formula	space group	system	expt.	functional	remark	result
tetragonal Pd-Au-Sn compound Pd₄Au₃Sn	I4/mmm	(100) surface plane, 8.4 Å film	-	DFT-r2SCAN	doubtful	density of states within about 0.2 eV of the Fermi level 0.353 states/eV per atom
tetragonal yttrium copper arsenide YCuAs₂	I4/mmm	-	-	DFT-r2SCAN	-	density of states within about 0.2 eV of the Fermi level 0.186 states/eV per atom
rhombohedral Fe-Pt compound Fe₃Pt	R3̄m	-	Fe3Pt (ordered fcc, Pm-3m): ordered moment = 2.7 μB (for Fe)	DFT-PBEsol	-	density of states within about 0.2 eV of the Fermi level 0.692 states/eV per atom; mean Fermi velocity 4.143 10⁵ m/s; spin polarisation near the Fermi level -52.01 %; largest spin moment on one atom 2.766 μB
tetragonal Y-Pt-Zn-Al compound YPtZnAl₂	I4mm	(100) surface plane, 10.2 Å film	-	DFT-PBEsol	-	density of states within about 0.2 eV of the Fermi level 0.671 states/eV per atom
tetragonal Ba-Ca-Mg compound Ba₃CaMg₂	P4/mmm	(101) surface plane, 8.2 Å film	-	DFT-PBEsol	-	density of states within about 0.2 eV of the Fermi level 1.216 states/eV per atom
monoclinic zirconium cobalt silicide ZrCoSi	P2₁/m	(010) surface plane, 3.8 Å film	-	SG4	-	density of states within about 0.2 eV of the Fermi level 0.744 states/eV per atom
tetragonal Ag-In compound Ag₈In	I4/mmm	-	-	DFT-r2SCAN	-	density of states within about 0.2 eV of the Fermi level 0.260 states/eV per atom
tetragonal Fe-Pt-Ni compound Fe₃PtNi₂	P4/mmm	-	-	HSEsol	-	density of states within about 0.2 eV of the Fermi level 0.378 states/eV per atom; spin polarisation near the Fermi level -44.79 %; largest spin moment on one atom 3.402 μB
hexagonal palladium tin silicide Pd₆Sn₂Si	P6̄2m	-	-	DFT-PBEsol	-	density of states within about 0.2 eV of the Fermi level 0.235 states/eV per atom; shear modulus (Hill average) 51.96 GPa; Young's modulus (Hill average) 141.3 GPa; elastic constant C11 245.1 GPa; elastic constant C12 140.4 GPa; elastic constant C13 144.9 GPa
monoclinic molybdenum nickel boride MoNiB₂	P2₁/m	(010) surface plane, 7.6 Å film	-	DFT (LDA)	-	density of states within about 0.2 eV of the Fermi level 0.485 states/eV per atom
tetragonal Mg-In compound MgIn₈	I4/mmm	(001) surface plane, 4.9 Å film	-	WC	-	density of states within about 0.2 eV of the Fermi level 0.716 states/eV per atom
tetragonal LaIr₂B₂C	I4/mmm	(100) surface plane, 3.8 Å film	-	DFT-r2SCAN	doubtful	density of states within about 0.2 eV of the Fermi level 0.618 states/eV per atom
Nb-Ru-Al compound Nb₂RuAl₃	-	(101̄0) slab, about 13 Å thick (on the ordered crystal's own axes)	-	DFT-r2SCAN	-	density of states within about 0.2 eV of the Fermi level 0.609 states/eV per atom
monoclinic Mn-Ni-Ga compound MnNi₃Ga	C2/c	(110) surface plane, 7.8 Å film	-	DFT (LDA)	-	density of states within about 0.2 eV of the Fermi level 0.848 states/eV per atom; spin polarisation near the Fermi level -14.42 %; largest spin moment on one atom 3.837 μB
rhombohedral palladium gold antimonide Pd₃AuSb₈	R3̄	(0001) surface plane, 7.5 Å film	-	r2SCAN+SOC	-	density of states within about 0.2 eV of the Fermi level 0.565 states/eV per atom
orthorhombic Ca-Pd-Sn compound CaPd₂Sn	Pmmn	(001) surface plane, 10.6 Å film	-	DFT-PBEsol	-	density of states within about 0.2 eV of the Fermi level 0.393 states/eV per atom
CoPS3	C2/m	-	-	r2SCAN+rVV10	-	density of states within about 0.2 eV of the Fermi level 0.529 states/eV per atom
tetragonal cerium rhodium germanide CeRh₂Ge₂	I4/mmm	(100) surface plane, 6.2 Å film	-	DFT-HSE06	-	density of states within about 0.2 eV of the Fermi level 0.425 states/eV per atom; spin polarisation near the Fermi level -5.60 %; largest spin moment on one atom 1.055 μB
Pt2Pd7	P-31m	(11-20) surface, 7.1 Å film	-	HISS	-	density of states within about 0.2 eV of the Fermi level 0.838 states/eV per atom
tetragonal La-Sc-Al compound LaSc₂Al₃	P4/mmm	(110) surface plane, 4.9 Å film	-	HSE12s+SOC	-	density of states within about 0.2 eV of the Fermi level 0.570 states/eV per atom
tetragonal Zr-Co-Au compound Zr₂Co₂Au	P4/mbm	(101) surface plane, 10.3 Å film	-	DFT-PBEsol	-	density of states within about 0.2 eV of the Fermi level 0.841 states/eV per atom
tetragonal V-Ni-Ga compound VNiGa	I4mm	(110) surface plane, 15.1 Å film	-	DFT-r2SCAN	-	density of states within about 0.2 eV of the Fermi level 0.805 states/eV per atom
tantalum tungsten carbide Ta₄WC₅	-	(100) slab, about 14 Å thick ({211} on the underlying cubic axes), with Nb for the outermost Ta	-	DFT-PBEsol	-	density of states within about 0.2 eV of the Fermi level 0.458 states/eV per atom
CoPdSb2	P-3m1	(10-10) surface, 6.8 Å film	-	DFT-HSE06	-	density of states within about 0.2 eV of the Fermi level 0.575 states/eV per atom
Hf2Sn3Se10	C2/m	sheet, 2 layers	-	optB88-vdW	-	density of states within about 0.2 eV of the Fermi level 0.298 states/eV per atom
rhombohedral Rh-Cu-Zn compound Rh₂Cu₂Zn₃	R3̄m	(0001) surface plane, 18.1 Å film	-	DFT-r2SCAN	-	density of states within about 0.2 eV of the Fermi level 0.474 states/eV per atom
Au8Ag	I4/mmm	(110) surface, 6.1 Å film	-	DFT-HSE06	doubtful	density of states within about 0.2 eV of the Fermi level 0.282 states/eV per atom
monoclinic Ca-Ga-Al compound Ca₂Ga₃Al	Cm	-	-	DFT-r2SCAN	-	density of states within about 0.2 eV of the Fermi level 0.291 states/eV per atom
monoclinic niobium sulfide Nb₂S	C2/m	(100) surface plane, 13.6 Å film	-	DFT-HSE06	-	density of states within about 0.2 eV of the Fermi level 0.351 states/eV per atom
monoclinic niobium cobalt silicide Nb₂CoSi₂	C2/m	-	-	HSE12s	-	density of states within about 0.2 eV of the Fermi level 0.291 states/eV per atom
orthorhombic niobium telluride Nb₅Te	Cmmm	(010) surface plane, 6.9 Å film	-	r2SCAN+SOC	-	density of states within about 0.2 eV of the Fermi level 1.055 states/eV per atom
monoclinic molybdenum rhenium selenide MoReSe₄	Cm	2D sheet, 1 layer	-	r2SCAN+D3(BJ)	doubtful: the average over energy may be far from the value at the Fermi level itself, and can even change the other way	density of states within about 0.2 eV of the Fermi level 0.458 states/eV per atom